Formula & Symmetry & System & Functional & Remark & Zr-91 spin-dipolar hyperfine constant A$_{dip}$ (A∥ = A$_{iso}$ + 2A_dip) [MHz] \\
\hline
monoclinic ZrO$_{2}$ & - & Zn substituting for Zr, charge -1, spin 1/2, about C1 symmetry, nucleus: Zr with 7 O at 2.02 to 2.33 Å, 4.67 Å from the atom with the most spin & PBEsol on HSE06 geometries & this charge is never the stable one; the isotropic part lacks core polarization & -1.79 \\
HfZrO$_{4}$ & Pc, No. 7 & Si substituting for Hf paired with W substituting for Hf, polar orthorhombic phase, Hf and Zr in alternate (001) planes, charge -1, spin 3/2, about C1 symmetry, nucleus: Zr with 7 O at 2.06 to 2.30 Å, 3.34 Å from the atom with the most spin & r2SCAN on HSE06 geometries & hardly checked against measurements for such a metal; the isotropic part lacks core polarization; in a test radical the isotropic part was over 25% off the all-electron value & 0.27 \\